Calculated properties

CuPb2Sn2 (#37), on the lattice of AuPb2Sn2; r²SCAN; density of states within about 0.2 eV of the Fermi energy: 0.525 states/eV per atom
B2 cobalt aluminide; LDA; density of states within about 0.2 eV of the Fermi energy: 0.516 states/eV per atom; average Fermi velocity: 3.110 10⁵ m/s
Ta4ZrCN4 (#160), at 7.5 GPa; LDA; density of states within about 0.2 eV of the Fermi energy: 0.394 states/eV per atom
silver indium selenide (AgInSe2) (#141); PBEsol; density of states within about 0.2 eV of the Fermi energy: 0.258 states/eV per atom; relative energy vs. the I-42d polymorph: 52.69 meV atom⁻¹
LaNiO3 (Pm-3m); PBEsol; density of states within about 0.2 eV of the Fermi energy: 0.279 states/eV per atom
In4N3As (#38), -1% biaxial strain in the (010) plane; LDA; density of states within about 0.2 eV of the Fermi energy: 0.116 states/eV per atom; strain energy: 1.855 meV atom⁻¹; average in-plane stress (σ_xx + σ_yy)/2 (tensile > 0): -1.665 GPa
AuAg2Sn3 (#42); PBE; density of states within about 0.2 eV of the Fermi energy: 0.352 states/eV per atom
Fe2PtPdNi4 (#47), -1% biaxial strain in the (001) plane; PBEsol; density of states within about 0.2 eV of the Fermi energy: 0.824 states/eV per atom; spin polarization near E_F: -60.75 %; maximum spin magnetic moment on a single atom: 2.968 μ_B; strain energy: 2.364 meV atom⁻¹; average in-plane stress (σ_xx + σ_yy)/2 (tensile > 0): -3.071 GPa
HfWMo2N4 (P3m1), at 10 GPa; MS2; density of states within about 0.2 eV of the Fermi energy: 0.338 states/eV per atom
SnAg2Ga (#225), at 12 GPa; LDA; density of states within about 0.2 eV of the Fermi energy: 0.378 states/eV per atom; average Fermi velocity: 12.45 10⁵ m/s
VSn2S4Se2 (#156); optB86b-vdW; density of states within about 0.2 eV of the Fermi energy: 0.306 states/eV per atom; spin polarization near E_F: 80.07 %; maximum spin magnetic moment on a single atom: 1.186 μ_B
MgCu2VO4 (#187); AM05+U (remark: doubtful); density of states within about 0.2 eV of the Fermi energy: 0.107 states/eV per atom